Computed values

1. CaBiRhO6 (space group P-31c, trigonal): r2SCAN mean Bader basin volume V_Bader of Ca 12.3 Å3, mean Bader basin volume V_Bader of Bi 13.5 Å3, mean Bader basin volume V_Bader of Rh 10.0 Å3, mean Bader basin volume V_Bader of O 14.5 Å3
2. SrCa2Sb2 (space group P-3m1, trigonal): r2SCAN+rVV10 mean Bader basin volume V_Bader of Sr 22.2 Å3, mean Bader basin volume V_Bader of Ca 16.8 Å3, mean Bader basin volume V_Bader of Sb 62.0 Å3
3. RbAgPuSe3 (space group Cmcm, orthorhombic): r2SCAN+rVV10 mean Bader basin volume V_Bader of Rb 27.6 Å3, mean Bader basin volume V_Bader of Ag 20.6 Å3, mean Bader basin volume V_Bader of Pu 19.9 Å3, mean Bader basin volume V_Bader of Se 33.7 Å3
4. Ca2TiTaO6 (space group P2_1/m, monoclinic): r2SCAN+U mean Bader basin volume V_Bader of Ca 11.5 Å3, mean Bader basin volume V_Bader of Ti 8.1 Å3, mean Bader basin volume V_Bader of Ta 8.8 Å3, mean Bader basin volume V_Bader of O 13.2 Å3